PbSi4CGe4 [Imm2, orthorhombic] (under biaxial strain of +1% in the (001) plane) was studied in LDA (remark: doubtful), where its density of states within about 0.2 eV of the Fermi level equals 0.143 states/eV per atom.

A sheet of VNi3Te8 (+1.5% biaxial strain in its plane) was studied in LDA, where its density of states within about 0.2 eV of the Fermi level equals 0.728 states/eV per atom, its spin polarisation near the Fermi level equals 24.25 % and its largest spin moment on one atom equals 1.238 μB.

Within r2SCAN, AgNiAl3 [P3m1] is found to have a density of states within about 0.2 eV of the Fermi level of 0.186 states/eV per atom.

CdMnTe2 [P4/mmm] was studied in r2SCAN (remark: not the ground state), where its density of states within about 0.2 eV of the Fermi level equals 0.210 states/eV per atom, its mean Fermi velocity equals 5.426 10⁵ m/s, its spin polarisation near the Fermi level equals 79.09 % and its largest spin moment on one atom equals 4.375 μB.

Within PBE, NbMo2 [P-3m1, trigonal] is found to have a density of states within about 0.2 eV of the Fermi level of 0.524 states/eV per atom and a mean Fermi velocity of 8.074 10⁵ m/s.

Within LDA, ZrCl3 [P63/mcm] (remark: doubtful) is found to have a density of states within about 0.2 eV of the Fermi level of 0.412 states/eV per atom.

TaNbCN [Pmm2, orthorhombic] (under biaxial strain of +1.2% in the (010) plane) was studied in PBE, where its density of states within about 0.2 eV of the Fermi level equals 0.569 states/eV per atom, its mean Fermi velocity equals 3.548 10⁵ m/s, its energy relative to the unstrained cell equals 6.740 meV/atom and its mean in-plane stress, positive in tension equals 7.831 GPa.

NbW2Mo [Pm, monoclinic] (P = 4 GPa) was studied in PBE, where its density of states within about 0.2 eV of the Fermi level equals 0.425 states/eV per atom and its mean Fermi velocity equals 7.540 10⁵ m/s.

BiTaAs2Cl2 [P-6m2, hexagonal] was studied in rev-vdW-DF2, where its density of states within about 0.2 eV of the Fermi level equals 0.516 states/eV per atom.

NbCrGe [P-62m, hexagonal] (+3% [0001] uniaxial strain) was studied in PBEsol, where its density of states within about 0.2 eV of the Fermi level equals 0.611 states/eV per atom, its energy relative to the unstrained cell equals 6.143 meV/atom and its uniaxial stress, positive in tension equals 4.702 GPa.

Mo2Ru3 [R-3m, rhombohedral] was studied in PBE, where its density of states within about 0.2 eV of the Fermi level equals 1.248 states/eV per atom.

Within LAK, SnCuPF [P4/mmm] is found to have a density of states within about 0.2 eV of the Fermi level of 0.130 states/eV per atom.